monoclinic NiCuGe2O6 [C2/c, #15]; r2SCAN+U; bulk modulus divided by modulus of rigidity: 3.13; longitudinal elastic wave velocity (vl): 5.63 km/s; transverse sound velocity: 2.67 km/s; vm: 3.00 km/s; Debye temperature (ΘD): 402 K; minimum lattice thermal conductivity κ_min: 1.2 W/(m·K)
LaIr6Ge4 [P-6m2]; r²SCAN (remark: metallic, and in good metals electrons carry most of the heat); bulk modulus divided by modulus of rigidity: 2.34; longitudinal elastic wave velocity (vl): 4.88 km/s; transverse sound velocity: 2.54 km/s; vm: 2.85 km/s; Debye temperature (ΘD): 336 K; minimum lattice thermal conductivity κ_min: 0.87 W/(m·K)
hexagonal Ru3MgY2 [P63/mmc, #194]; r²SCAN (remark: metallic, and in good metals electrons carry most of the heat); bulk modulus divided by modulus of rigidity: 5.07; longitudinal elastic wave velocity (vl): 4.55 km/s; transverse sound velocity: 1.80 km/s; vm: 2.04 km/s; Debye temperature (ΘD): 229 K; minimum lattice thermal conductivity κ_min: 0.64 W/(m·K)
hexagonal Ga2MnZr6 [P-62m, #189]; r²SCAN (remark: metallic, and in good metals electrons carry most of the heat); bulk modulus divided by modulus of rigidity: 2.37; longitudinal elastic wave velocity (vl): 4.77 km/s; transverse sound velocity: 2.48 km/s; vm: 2.78 km/s; Debye temperature (ΘD): 303 K; minimum lattice thermal conductivity κ_min: 0.73 W/(m·K)